Computed values

r2SCAN ΔSCF on r2SCAN+rVV10 geometries gives a surface Ti atom (bonded to 5 N and H, and to Si of the adsorbate; 0.1 Å below the adsorbate-free surface's top heavy atom) beside the adsorbed product of the step Si2H6 → SiH3* + SiH3* on bare TiN(100) surface (coverage 0.86 per nm²) (remark: its lab check passed, but had no case like this; the product may have lower forms) a core-level Ti 2p3/2 binding-energy shift (relative to the substrate's own line) of 0.10 eV, an initial-state part of the Ti 2p3/2 shift (relative to the substrate's own line) of 0.19 eV and a final-state (screening) part of the Ti 2p3/2 shift (relative to the substrate's own line) of -0.09 eV.